Q: What does r2SCAN with semicore states give for an O atom (bonded to 3 In and 1 Zn at 2.06 to 2.29 Å) in amorphous InGaZnO4 generated with a cooling rate of 3 K/ps (pristine, quenched model 8) (remark: such values missed their lab check; a learned potential made the glass)?
A: The ¹⁷O quadrupole coupling constant (C_Q) is 4.90 MHz.

Task: estimate the DFT-HSE06 result for Al/V co-doped tetragonal ZrO2 (P42/nmc) with 6.25% Al and 6.25% V on the cation sites (zero pressure, one Zr28Al2V2O64 SQS) (remark: the same calculation in r2SCAN+rVV10 missed its lab check; the tetragonal cell is distorted, and is tetragonal only on average).
Answer: mean strain-clamped static permittivity, electronic plus ionic 31.2, minimum principal static dielectric constant (clamped, constant strain) 20.2, intermediate principal low-frequency dielectric constant at constant strain, ionic plus electronic 34.7 and highest principal component of the static clamped-strain permittivity 38.8

Task: estimate the r2SCAN + T-matrix and Boltzmann transport result for a Zr substitutional on Hf (ZrHf) in monoclinic HfO2 in P2_1/c, no. 14 (charge state 0, orientational average) (remark: this method missed its lab check; the host's anharmonic force constants fit less well than usual).
Answer: κL at 300 K with 1 × 10¹⁷ defects/cm³ 13.0 W m-1 K-1, κph (T = 300 K, n_def = 1 × 10¹⁸ cm⁻³) 13.0 W m-1 K-1, phonon contribution to the thermal conductivity at 300 K with 1 × 10¹⁹ defects per cm³ 13.0 W m-1 K-1, kph (300 K, defect conc. 1e20 cm⁻³) 12.6 W m-1 K-1 and lattice thermal conductivity κL (300 K, 1e21 defects/cm³) 10.4 W m-1 K-1

Task: estimate the ωB97X-D3(BJ) result for gaseous AsMe2⁺ (singlet, cation of: dimethylarsenic).
Answer: As Hirshfeld charge 0.68 e and Hirshfeld charge per methyl ligand 0.16 e

Task: estimate the transition-state theory with Eckart tunneling on r2SCAN-D4//ωB97X-D3(BJ) result for the gas-phase reaction C6H5NH2 + Si(NH2)4 → NH3 + Si(NH2)3(NHC6H5) (second reactant: a molecular model of an amino group; surface modeled: silicon nitride) (remark: not checked against measurements).
Answer: log10(k∞/cm³ molecule⁻¹ s⁻¹) at 100 °C -29.3, log10(k∞/cm³ molecule⁻¹ s⁻¹) at 200 °C -26.5, log10(k∞/cm³ molecule⁻¹ s⁻¹) at 300 °C -24.5 and log10(k∞/cm³ molecule⁻¹ s⁻¹) at 400 °C -23.2

Q: What does a collision-limit estimate on CCSD(T)//PBE0-D3(BJ) give for the gas-phase reaction Ag(dmamp) → Ag + dmamp (dmamp: 1-dimethylamino-2-methyl-2-propoxo) (remark: not checked against measurements; the program warned about an electronic state)?
A: The log10 k∞ (s⁻¹), upper bound, 200 °C is -9.0, the log10 k∞ (s⁻¹), upper bound, 300 °C is -4.4 and the log10 k∞ (s⁻¹), upper bound, 400 °C is -1.2.

Q: What does rev-vdW-DF2//r2SCAN+rVV10 give for the reaction GeH4 → GeH3* + H* (with the H going to the surface's O) on amorphous Al2O3 with 7.2 OH per nm² (1.11 nm² cell) (remark: r2SCAN+rVV10 missed its lab check on barriers; includes a surface proton's move; one patch of a glass that a learned potential made; the slab has a lower form)?
A: The ETS − EIS, with the adsorbed state as initial state (IS) is 1.44 eV.

Task: estimate the PBEsol + Landauer transport result for the Ti-doped Σ3 (111)[1-10] coherent twin grain boundary of fcc Cu (substitutional at Cu site, 1.51 solute atoms/nm²) (remark: the same calculation in r2SCAN missed its lab check on pure metals' clean boundaries; the solute hardly binds there; the solute's site lies off the boundary plane; may not be converged).
Answer: RA_doped − RA_clean 0.254 fΩ m², area-normalized resistance 0.280 fΩ m², mean electron reflection probability 23.8 % and Landauer conductance per unit area 0.8498 ×10¹⁵ S/m²

Q: What does ωB97M-V/C-PCM//B3LYP-D4 give for the oxidation of the Ge–Si bond in the SiGe cluster model Ge(SiH3)(OH)2-SiH3 by H2SO5 in aqueous solution (1 mol dm⁻³ preassociated etchant, 3 further water molecules treated explicitly, oxidation in more than one elementary step) (remark: this method missed its lab check)?
A: The complexation free energy at 25 °C (reactant complex minus separated reactants) is 4.4 kJ mol⁻¹, the activation free energy ΔG‡ from the isolated reactants to TS1 at 25 °C (H transfer with formation of the Ge-O bond) is 32.2 kJ mol⁻¹, the Gibbs free energy of the intermediate (adduct) relative to the separated reactants at 25 °C is 4.1 kJ mol⁻¹, the ΔG(TS2) vs. separated reactants (Si–O forming, Ge–Si and O–O breaking, H transfer, 25 °C) is 93.7 kJ mol⁻¹ and the G_rel of the product complex (25 °C, reference: infinitely separated reactants) is -457.9 kJ mol⁻¹.

Q: What does DFT-r2SCAN give for an O atom (bonded to 3 In and 1 Ga; 2.72 Å from the defect) at an O vacancy (charge +2; the missing O was bonded to 3 In and 1 Ga; nearest metals Ga at 2.0 Å, In at 2.3 Å, In at 2.5 Å, In at 2.7 Å and In at 3.3 Å) in indium gallium oxide (amorphous, 1 In per 1 Ga) (remark: such values missed their lab check; a learned potential made the glass)?
A: The ¹⁷O quadrupole coupling constant (C_Q) is 1.63 MHz and the quadrupolar asymmetry is 0.89.

Task: estimate the RPBE-D3(0) on r2SCAN+rVV10 geometries result for one Ne atom on free-standing monolayer h-BN with a ten-atom hole (two fused rings) whose 8 rim atoms each carry one H (the relaxed defect's two sides differ, and one is called the upper) (remark: r2SCAN+rVV10 missed its lab check on the few such cases measured; partly strain, at r2SCAN+rVV10's lattice constant; only a gas that has settled in a well meets a barrier).
Answer: permeation transition-state energy relative to the gas phase -0.018 eV

Task: estimate the DFT-r2SCAN result for an O atom (bonded to 2 Ga and 1 Zn; 2.68 Å from the defect) at an O vacancy holding one H (charge +1; as H on metal; the missing O was bonded to 1 Ga and 3 Zn; nearest metals Ga at 1.8 Å, Zn at 1.9 Å, Zn at 2.4 Å, Zn at 3.0 Å and Zn at 3.2 Å) in amorphous Ga-Zn oxide (Ga:Zn = 1:2) (remark: such values missed their lab check; a learned potential made the glass; the sign means little, as η is near 1).
Answer: ¹⁷O quadrupole coupling constant (C_Q) -4.40 MHz and quadrupolar asymmetry 0.95

Q: What does DFT-PBEsol give for indium-doped wurtzite GaN (33.3% of cation sites) ((0001) film, εxx = εyy = +2%, single SQS cell (Ga32In16N48)) (remark: not checked against measurements)?
A: The thickness-mode electromechanical coupling coefficient kt² is 4.2 %.

Q: What does HSE06 on r2SCAN geometries give for cleavage fracture on (100) planes in MgAl2O4 in Fd-3m, no. 227 (spinel structure, a corrugated cut whose sides interlock by 0.22 Å, with O outermost on both sides) (remark: not checked against measurements; the slab may have begun to change phase, so it may depend on the thickness)?
A: The work of cleavage into two relaxed (1×1) surfaces is 3.96 J m-2.

Task: estimate the DFT-PBEsol result for a single Rh adatom at an Si-substituted A-type step of Rh(111), with every second edge atom replaced by Si (remark: the same calculation in r2SCAN+rVV10 missed its lab check on barriers; the adatom is metastable, as it's lower once it enters or rearranges the surface; the added element's arrangement is assumed).
Answer: terrace migration energy for hopping, upper terrace 0.164 eV, energy barrier for hops parallel to the step, at its lower edge 0.888 eV, step-descent barrier by hopping, from the upper step edge 0.679 eV, Ehrlich–Schwoebel barrier for hopping (step-descent saddle energy minus terrace saddle energy) -0.214 eV, activation energy for step descent via the exchange mechanism, starting at the upper edge 0.092 eV and Ehrlich–Schwoebel barrier for exchange (step-descent saddle energy minus terrace saddle energy) -0.801 eV

Task: estimate the DFT-r2SCAN result for Sr/Mo co-substituted Pca2₁ ZrO2 (Sr on 6.25% of cation sites, Mo on 6.25% of cation sites) (mechanically free, single Zr28Sr2Mo2O64 SQS, monodomain, long axis as 1, polarization as 3, sign of P taken from the fluorite reference) (remark: not checked against measurements; the polar phase is strongly distorted; functionals disagree widely).
Answer: thin-film piezoelectric coefficient d33,f along c, substrate-clamped -26.92 pm/V

Task: estimate the r2SCAN+rVV10 result for an O atom (bonded to C, and to Al of the surface) of intact adsorbed acetic acid on pristine AlN(10-10) (coverage 1.08 × 10¹⁴ cm⁻²) (remark: at best metastable, as a reacted form is lower).
Answer: bond distance R(O–C) 1.41 Å, O–Al(surf) bond length 1.76 Å and vertical position with respect to the top non-H surface atom prior to adsorption 1.7 Å

Q: What does scalar-relativistic LDA give for a single gas-phase pair of neutral Se and Ag atoms (lowest state found, impact parameter b = 0, vs. Ecm) (remark: not checked against measurements)?
A: The minimum internuclear distance at a collision energy of 1000 eV is 0.645 Å and the minimum internuclear distance at a collision energy of 3000 eV is 0.4628 Å.

Task: estimate the r2SCAN+rVV10 result for a nickel adatom on iridium (111) (remark: functionals disagree on its spin).
Answer: minimum adatom–Ir distance at the TS of the lowest-barrier hop 2.36 Å, hTS of the easiest hop (zero at the clean surface's outermost atom) 1.90 Å, QTAIM (Bader) charge at the saddle point of the lowest-barrier hop 0.36 e and absolute value of the Hirshfeld-projected spin moment on the adatom, easiest-hop TS 0.99 Bohr magnetons

Task: estimate the r2SCAN-D4//ωB97X-D3(BJ) result for the gas-phase dissociative electron attachment e⁻ + SnF4(py) → SnF3(py)⁻ (as loosely held pieces) + F (py: pyridine) (remark: not checked against measurements).
Answer: thermochemical threshold Eth(0 K) 1.36 eV

Q: What does DFT (LDA) give for a SrTiO3/CaZrO3 superlattice (perovskite structure, (111) orientation) (1 and 1 cation planes in turn, stress-free, space group Pc, pseudocubic axes a ≤ b ≤ c) (remark: not checked against measurements; omits the quantum motion that keeps real SrTiO3 non-polar)?
A: The mean Ti polar displacement ⟨ua⟩ is 0.001 Å, the average polar displacement of Ti along b is 0.009 Å and the avg. Ti polar shift ∥ c is 0.009 Å.

Task: estimate the PBE0-D3(BJ)//ωB97X-D3(BJ) result for the gas-phase dissociative ionization e⁻ + C3F6 → CF2CFCF2 + F⁺ + 2 e⁻ (parent molecule: hexafluoropropene).
Answer: thermochemical threshold Eth(0 K) 22.23 eV

Q: What does ωB97M-V/SMD//B3LYP-D4 give for the third intermediate in the aqueous cleavage of the Si-N bond of Si(OH)3-NHSiH3 (a cluster model of silicon nitride) by F⁻ (3 further explicit waters, etchant at 1 mol/L, associative path; at this point: adduct)?
A: The Wiberg bond index (WBI) for the Si-N bond to the departing group is 0.33, the IAO charge on the central Si atom is 1.86 e, the IAO atomic charge on the departing N atom is -0.94 e and the Wiberg bond index of the newly formed Si–F bond is 0.50.

Q: What does LAK on r2SCAN geometries give for an O atom (bonded to 1 In and 3 Zn at 1.92 to 2.13 Å) in amorphous In-Ga-Zn oxide (In:Ga:Zn = 1:3:6) (defect-free, quenched sample 4) (remark: such values missed their lab check; a learned potential made the glass)?
A: The ¹⁷O quadrupole coupling constant (C_Q) is -3.02 MHz.

Task: estimate the rev-vdW-DF2 result for single Sn atom on freestanding 1H-NbS2 monolayer with one S vacancy in the top S layer (transition-state structure for through-plane migration across the sheet).
Answer: height relative to the layer mid-plane (negative below) -0.39 Å, Bader effective charge of Sn, positive for electron loss 0.41 e, site-projected moment of Sn (Hirshfeld scheme) 0.00 Bohr magnetons, total spin moment of the cell 0 Bohr magnetons, closest Sn–S distance 2.36 Å and closest Sn–Nb distance 2.62 Å

Q: What does r2SCAN+rVV10 give for an N atom (bonded to 2 C and Zr, and to Si of the surface) of intact adsorbed Zr(NMe2)4 on SiO2 (amorphous, 4.1 surface OH per nm²) (coverage 0.69 × 10¹⁴ cm⁻²) (remark: one small patch, and a learned potential made the glass; the surface is metastable, as it has a lower form; at best metastable, as a reacted form is lower)?
A: The bond distance R(N–C) is 1.47 Å, the bond distance R(N–Zr) is 2.32 Å, the N–Si(surf) bond length is 1.93 Å and the vertical position with respect to the top non-H surface atom prior to adsorption is 0.5 Å.

Task: estimate the DFT-r2SCAN result for the C–O complex (C(Si)–O(i)) in 4H-SiC in P6_3mc, no. 186 (4H polytype, charge 0, on the Si site with 4 C at 1.88 to 1.89 Å and the C site with 4 Si at 1.88 to 1.90 Å, atom: O with 1 C at 1.42 Å and 2 Si at 1.61 to 1.96 Å, part of the defect).
Answer: O Bader charge q (ground state) -1.49 e

Task: estimate the DFT (LDA) result for Y-doped antipolar orthorhombic Pbca Hf0.5Zr0.5O2 with 6.25% Y on the cation sites and 1.56% charge-compensating O vacancies on the O sites (polar-phase (001) in-plane lattice, ε∥ = -1%, this phase in its lowest-energy epitaxial orientation, single quasirandom Hf15Zr15Y2O63 supercell) (remark: not checked against measurements).
Answer: film energy relative to the polar orthorhombic phase (Pca2_1) film -15.8 meV per formula unit

Q: What does transition-state theory with Eckart tunneling on ωB97M-V//ωB97X-D3(BJ) give for the gas-phase oxidative addition MoCp2 + H2 → MoH2Cp2 (remark: this method missed its lab check on rates; needs a change of spin, so may be far slower; may be far slower at low pressure; a path in another spin may be far faster)?
A: The base-10 logarithm of the probability of reaction per collision on the triplet surface at 100 °C in the high-pressure limit is -14.3, the base-10 logarithm of the probability of reaction per collision on the triplet surface at 200 °C in the high-pressure limit is -11.8, the base-10 logarithm of the probability of reaction per collision on the triplet surface at 300 °C in the high-pressure limit is -10.1 and the base-10 logarithm of the probability of reaction per collision on the triplet surface at 400 °C in the high-pressure limit is -9.0.

Q: What does ωB97M-V//ωB97X-D3(BJ) give for the reaction AlCl(AsH3)(g) + e⁻ → Al(AsH3)⁺(g) + Cl⁻(g) + e⁻ (remark: not checked against measurements)?
A: The thermochemical threshold Eth(0 K) is 6.81 eV.

Task: estimate the ωB97X-D3(BJ) result for gaseous SnBrI3⁺ (doublet, cation of: bromotriiodotin).
Answer: distance between the tin and bromine atoms 2.389 Å, min. Sn-I distance (centre to ligand) 2.561 Å, largest Sn–I separation between centre and ligand 2.676 Å, smallest Br–Sn–I bond angle 112 deg, θ_max(Br–Sn–I) 119 deg and minimum I-Sn-I angle 74 deg

Q: What does LC-ωPBE-D3(BJ)/SMD//B3LYP-D4 give for Si–O bond cleavage by H2SO4 in the low-k organosilicate cluster model Si(OSiH3)2(CH3)-OSiH3 in aqueous solution (with 3 extra water molecules treated explicitly, 1 mol L⁻¹ preassembled etchant, via an associative pathway) (remark: this method missed its lab check; the change with temperature is unreliable)?
A: The log10 of the pseudo-first-order Eyring rate constant per bond in s⁻¹ at 80 °C and 1 mol/L preassociated etchant is -1.0 and the log10 of the pseudo-first-order Eyring rate constant per bond in s⁻¹ at 160 °C and 1 mol/L preassociated etchant is -0.2.